Simulation summary

| crystal | space group | case | theory | vacuum work function [eV] |
|---|---|---|---|---|
| RhNiAs | P4/nmm | (100) surface, 12.4 Å film | r²SCAN | 4.9 |